Simulation summary

With MACE-MPA-0 (machine-learned potential), we obtain for Nb incorporated on the Ti sublattice (NbTi) in TiSnS₄ in #10 (1-in-4 replacement) (remark: doubtful: it includes the strain energy of another functional's geometry) a substitutional energy of 0.72 eV. With GGA-PBE, we obtain for a neutral missing W atom (VW) in WTiC₂ in #166 (cell size N_atoms = 28) an average DOS within approximately ±0.4 eV of the Fermi level of 0.308 states/eV per atom. With r²SCAN, we obtain for ScIn₄AlN₆ in #6 a density of 7.219 g cm⁻³, a ⟨dNN⟩ of 2.216 Å, an a of 5.574 Å, a cell parameter along the b axis of 3.223 Å, a c-axis lattice parameter of 7.879 Å and an angle β between the conventional lattice vectors a and c of 90.03 °. With GGA-PBE, we obtain for TiVSi₄ in #11 an E_form of -0.41 eV atom⁻¹.